Computed values

* Zr-Re-Rh compound Zr2ReRh in P4/mmm, #123: PBEsol formation enthalpy -0.59 eV per atom
* indium gallium yttrium arsenide (InGaY4As6) in Cm, #8: LDA (remark: doubtful: it includes the strain energy of another functional's geometry) formation enthalpy -0.80 eV per atom